[r2SCAN] ScAl7N8 in Cm, sulfur substitutional on nitrogen, chemically ordered alloy, 2a site, 4 Al neighbors, mean bond length 1.94 Å: unpaired electron number in the q = +1 state = 0.0, unpaired electron number in the q = 0 state = 1
[r²SCAN+rVV10//rev-vdW-DF2] the reaction SiClI3* → SiClI2* + I* on Si-terminated Mo3Si(110) (remark: not checked against measurements): ΔrE for separately adsorbed species = -0.56 eV